Calculated properties

1. bare RuAl(110), surface Ru atom (bonded to 6 Al and 4 Ru, and to 2 C of the adsorbate; 0.2 Å above the adsorbate-free surface's top heavy atom) beside intact adsorbed thiophene, coverage 1.00 per nm²: r²SCAN ΔSCF on r²SCAN+rVV10 geometries (remark: its lab check passed, but had no case like this; its calibration, in a metal, may not carry over; at best metastable, as a reacted form is lower) Ru 3d5/2 XPS peak position on a Fermi-referenced binding-energy scale calibrated with one measured line 278.98 eV
2. bare Ru(0001), surface Ru atom (bonded to 9 Ru, and to N of the adsorbate; 0.1 Å above the adsorbate-free surface's top heavy atom) beside reacted SiH2(NHtBu)2 (split into C8H21N2Si (on Ru) and H (on Ru)), coverage 0.63 per nm²: r²SCAN ΔSCF on r²SCAN+rVV10 geometries (remark: its lab check passed, but had no case like this; other products may be lower) Ru 3d5/2 XPS peak position on a Fermi-referenced binding-energy scale calibrated with one measured line 279.81 eV, ΔBE(Ru 3d5/2) vs. the substrate peak -0.19 eV, initial-state contribution to the Ru 3d5/2 core-level shift relative to the substrate peak -0.14 eV, Ru 3d5/2 core-level shift from the substrate line (final-state part only) -0.05 eV